Computed values

[SevenNet-0 (machine-learned potential)] C2Ca3Sn2Zr3 (P-4m2, tetragonal), -1% (100) biaxial strain: volume = 20.8 Å³/atom
[PET-OMat-S (machine-learned potential)] Hf2N2OTi (I4/mmm, tetragonal), pressurized to 16 GPa: volume = 10.5 Å³/atom